GGA-PBEsol predicts that a substitutional Ni impurity at the Ca site in CaAl2O4 (calcium monoaluminate) [P2_1/m] (site fraction 1/4) has a net spin magnetization integrated over the cell of 2 Bohr magnetons and a largest local magnetic moment (spin contribution) of 1.500 Bohr magnetons.
GGA-PBEsol predicts that CoAu2In2 [P3m1] (remark: doubtful) has a net spin magnetization integrated over the cell of 6.265 Bohr magnetons.
M11 predicts that a substitutional As impurity at the S site (next to 3 Cd and 1 Mg) in MgCdSSe [P3m1] (site fraction 1/8) (remark: doubtful) has a net spin magnetization integrated over the cell of 1 Bohr magnetons.
r²SCAN gives a neutral Zn vacancy defect (site 2 of 2) in ScZn2SbO6 [R3] (periodic cell with 40 atoms) a net spin magnetization integrated over the cell of 2 Bohr magnetons and a largest local magnetic moment (spin contribution) of 0.198 Bohr magnetons.